DFT results

| Formula | Space group | Case | Theory | Remark | Result |
|---|---|---|---|---|---|
| CuCoPtS4 | Imma | electrons | HSE06 + spin-orbit coupling | - | peak relaxation-time-normalized power factor at room temperature 13 ×10¹⁰ W/(m K² s); peak relaxation-time-normalized power factor at 600 K 42 ×10¹⁰ W/(m K² s); peak relaxation-time-normalized power factor at 900 K 77 ×10¹⁰ W/(m K² s) |
| BaSrGe | No. 62 | hole carriers | r²SCAN + spin-orbit coupling | The undoped crystal's own electrons and holes change the coefficient by 10 μV/K or more up to 10¹⁸ per cm³ at 300 K, up to 10¹⁹ at 600 K and up to 10²⁰ at 900 K, and the second set's often at heavier doping and lower temperature too. Those values, of which some even have their sign reversed, hang on the gap, and on giving electrons and holes the same relaxation time. r2SCAN usually makes a gap too narrow. HSE06 gives these bands a gap of 0.36 eV | peak relaxation-time-normalized power factor at 900 K 16 ×10¹⁰ W/(m K² s) |
| Hg5Te4S | R3m | holes | r²SCAN + spin-orbit coupling | The undoped crystal's own electrons and holes change the coefficient by 10 μV/K or more up to 10¹⁹ per cm³ at 300 K, up to 10²⁰ at 600 K and up to 10²⁰ at 900 K, and the second set's often at heavier doping and lower temperature too. Those values, of which some even have their sign reversed, hang on the gap, and on giving electrons and holes the same relaxation time. r2SCAN usually makes a gap too narrow | maximum PF/τ at room temperature with a Seebeck coefficient of at least 100 μV/K in magnitude 2.0 ×10¹⁰ W/(m K² s); maximum PF/τ at 900 K with a Seebeck coefficient of at least 100 μV/K in magnitude 16 ×10¹⁰ W/(m K² s) |
| h-YInO₃ | - | hole carriers | r²SCAN + spin-orbit coupling | - | peak relaxation-time-normalized power factor at 600 K 40 ×10¹⁰ W/(m K² s); peak relaxation-time-normalized power factor at 900 K 42 ×10¹⁰ W/(m K² s) |
| type-II clathrate Ge | - | hole carriers | HSE | - | peak relaxation-time-normalized power factor at room temperature 23 ×10¹⁰ W/(m K² s); peak relaxation-time-normalized power factor at 600 K 46 ×10¹⁰ W/(m K² s); peak relaxation-time-normalized power factor at 900 K 62 ×10¹⁰ W/(m K² s) |
| SnGeTe₂ | No. 62 | hole carriers | HSE06 + spin-orbit coupling | - | peak relaxation-time-normalized power factor at room temperature 7.6 ×10¹⁰ W/(m K² s); peak relaxation-time-normalized power factor at 600 K 17 ×10¹⁰ W/(m K² s); peak relaxation-time-normalized power factor at 900 K 26 ×10¹⁰ W/(m K² s) |
| SrCa₂PN | No. 123 | hole carriers | HSE06 + spin-orbit coupling | - | maximum PF/τ at room temperature with a Seebeck coefficient of at least 100 μV/K in magnitude 2.9 ×10¹⁰ W/(m K² s); maximum PF/τ at 600 K with a Seebeck coefficient of at least 100 μV/K in magnitude 17 ×10¹⁰ W/(m K² s) |
| NaNbS2 | P63/mmc | holes | r²SCAN + spin-orbit coupling | The undoped crystal's own electrons and holes change the coefficient by 10 μV/K or more up to 10¹⁹ per cm³ at 900 K, and the second set's often at heavier doping and lower temperature too. Those values hang on the gap, and on giving electrons and holes the same relaxation time. r2SCAN usually makes a gap too narrow. HSE06 gives these bands a gap of 1.12 eV | maximum PF/τ at 600 K with a Seebeck coefficient of at least 100 μV/K in magnitude 12 ×10¹⁰ W/(m K² s) |
| Ba6Mg7F26 | Immm | holes | HSE06 + spin-orbit coupling | The holes are so heavy that they may hop rather than move in bands, which the calculation assumes | peak relaxation-time-normalized power factor at room temperature 4.3 ×10¹⁰ W/(m K² s); peak relaxation-time-normalized power factor at 600 K 3.9 ×10¹⁰ W/(m K² s); peak relaxation-time-normalized power factor at 900 K 4.4 ×10¹⁰ W/(m K² s) |
| W₂MoS₆ | No. 156 | free carriers (electrons) | r²SCAN + spin-orbit coupling | The undoped crystal's own electrons and holes change the coefficient by 10 μV/K or more up to 10¹⁸ per cm³ at 900 K, and the second set's often at heavier doping and lower temperature too. Those values hang on the gap, and on giving electrons and holes the same relaxation time. r2SCAN usually makes a gap too narrow. HSE06 gives these bands a gap of 1.35 eV | peak relaxation-time-normalized power factor at room temperature 12 ×10¹⁰ W/(m K² s); peak relaxation-time-normalized power factor at 600 K 32 ×10¹⁰ W/(m K² s); peak relaxation-time-normalized power factor at 900 K 49 ×10¹⁰ W/(m K² s) |
| Bi₈Te₉ | No. 166 | free carriers (electrons) | HSE06 + spin-orbit coupling | - | peak relaxation-time-normalized power factor at room temperature 5.8 ×10¹⁰ W/(m K² s) |
| Sb₂Se₃ | No. 12 | hole carriers | r²SCAN + spin-orbit coupling | The undoped crystal's own electrons and holes change the coefficient by 10 μV/K or more up to 10¹⁸ per cm³ at 600 K and up to 10¹⁹ at 900 K, and the second set's often at heavier doping and lower temperature too. Those values, of which some even have their sign reversed, hang on the gap, and on giving electrons and holes the same relaxation time. r2SCAN usually makes a gap too narrow. HSE06 gives these bands a gap of 0.75 eV | maximum PF/τ at room temperature with a Seebeck coefficient of at least 100 μV/K in magnitude 17 ×10¹⁰ W/(m K² s) |